r²SCAN+rVV10 run on Al5N4P [I-4m2], neutral P vacancy, 50-atom cell finished: density of states within about 0.4 eV of the Fermi energy = 0.121 states/eV per atom
r²SCAN run on L12 InMg₃ [Pm-3m, no. 221] finished: density of states within about 0.4 eV of the Fermi energy = 0.362 states/eV per atom
r²SCAN+rVV10 run on tetragonal intermetallic SrCa₂Pd₂ [P4/mbm, no. 127], platinum-for-palladium substitution (Pt_{Pd}), 1 in 12 finished: density of states within about 0.4 eV of the Fermi energy = 0.399 states/eV per atom
r²SCAN run on tetragonal intermetallic ZrTiPd [P4/mmm, no. 123], neutral zirconium monovacancy (V_{Zr}), 54-atom cell finished: density of states within about 0.4 eV of the Fermi energy = 0.802 states/eV per atom
PBEsol run on orthorhombic pentatantalum trisilicide [Fmmm, no. 69], lead-for-tantalum substitution (Pb_{Ta}) (11-fold site), 1 in 20 finished: density of states within about 0.4 eV of the Fermi energy = 0.398 states/eV per atom
HSE06 run on Nb3Cr [Fm-3m], neutral Nb vacancy (next to 4 Cr and 4 Nb), 32-atom cell finished: density of states within about 0.4 eV of the Fermi energy = 0.866 states/eV per atom
PBEsol run on FeCo3Ga4 [P4/mmm], Al substituting for Ga (next to 4 Co and 4 Fe), 6.25% Al finished: density of states within about 0.4 eV of the Fermi energy = 0.687 states/eV per atom, DOS spin polarization near E_F = -8.08 %, M_tot per cell = 0.551 μ_B, highest spin magnetic moment among all atomic sites = 0.203 μ_B
HSE06 run on C11b AlCr₂, gallium-for-aluminum substitution (Ga_{Al}), 1 in 9 (remark: doubtful: the average over energy may be far from the value at the Fermi level itself, and can even change the other way) finished: density of states within about 0.4 eV of the Fermi energy = 0.466 states/eV per atom